Ti3SiB in Cmcm, at 6 GPa by r2SCAN meta-GGA → computed VBM–CBM gap 0.00 eV
Zr₃PtNiMnAl₃ in P6̄ by HISS (remark: doubtful) → electronic density of states near the Fermi level (within about 0.2 eV) 0.443 states/eV per atom
ordered NiGe₀.₄Si₀.₆ in P2/m by DFT (PBEsol) → formation energy -0.31 eV/atom
ordered TiRu₂Sn₀.₂₅Ge₀.₇₅ in Pm3̄m by DFT (PBEsol) → mean atomic volume 14.0 Å3/atom
Ru₂Si in P6̄2m by r2SCAN meta-GGA → electronic density of states near the Fermi level (within about 0.2 eV) 1.182 states/eV per atom
ordered Zr₀.₇₅Ti₀.₂₅Se₂ in Cmmm, under uniaxial strain of -1.5% in the [010] direction by PET-OMat-S (machine-learned potential) → E_strained − E_unstrained 2.165 meV/atom, uniaxial normal stress (compression negative) -1.785 GPa
FeCo2Al3 in I4/mmm, I4/mmm order with 67% unlike pairs by DFT (PBEsol) → longitudinal sound speed in the polycrystalline material 7.694 km/s, transverse wave speed c_T in a polycrystalline solid 4.583 km/s, θ_D^el 673.3 K
C₁₀H₆Se₂ in P1̄, cell parameters taken from C₁₀H₆S₂ by r2SCAN+D3(BJ)+SOC → effective mass of electrons 1.42 m_e
CsRuO3 in R-3m, on the lattice of RbRuO3 by r2SCAN-L → computed VBM–CBM gap 0.00 eV
In₃AlNAs₃ in P3m1 by MS-B86bl → computed VBM–CBM gap 0.00 eV
MgInFeCl₆ in P312 by MACE-MPA-0 (machine-learned potential) → formation energy -1.24 eV/atom
MgZr3N in Pm-3m by MACE-MPA-0 (machine-learned potential) (remark: without LO-TO splitting) → highest phonon wavenumber at q = 0 (without LO–TO splitting) 405 cm⁻¹